Computed values

Al₂TaTi [#123] was studied in LAK (remark: doubtful), where its Fermi velocity averaged over the Fermi surface equals 4.180 10⁵ m/s.
Within optB86b-vdW, B2 AlCo [#221] (-2% uniaxial strain along [001]) (remark: doubtful) is found to have a Fermi velocity averaged over the Fermi surface of 2.863 10⁵ m/s.
TiAl3-type Ga₃Ta was studied in optB88-vdW (remark: doubtful), where its Fermi velocity averaged over the Fermi surface equals 3.676 10⁵ m/s.
Within PBEsol, α-NiS (remark: doubtful) is found to have a Fermi velocity averaged over the Fermi surface of 3.632 10⁵ m/s.